AgAlGeTe4 (I-4, No. 82), (211) surface plane | DFT (r2SCAN) | surface energy 0.40 J/m2
Ba4GdCu3O9 (Pm-3n), (221) surface | DFT (r2SCAN) | surface energy 1.14 J/m2
Na2Se (P63/mmc), (0001) surface | DFT (r2SCAN) (remark: may be polar) | surface energy 0.62 J/m2
SrZnAsF (P4/nmm, No. 129), (101) surface plane | DFT (r2SCAN) | surface energy 0.69 J/m2
Hf3Se4 (P63/m, No. 176), (21-30) surface plane | DFT (r2SCAN) | surface energy 0.76 J/m2
beta-Si3N4, (11-20) surface plane | DFT (r2SCAN) | surface energy 2.16 J/m2 [expt.: Si3N4 (phase not stated): mean surface energy = 1.8 J/m² (powder, clean, not oxidised)]
α-B2O3, (01-11) surface plane | DFT (r2SCAN) | surface energy 0.38 J/m2 [expt.: B2O3 (phase not stated): mean surface energy = 0.096 J/m² (solid)]
TlSeS (C2), (010) surface | r2SCAN+rVV10 (remark: may be polar) | surface energy 0.33 J/m2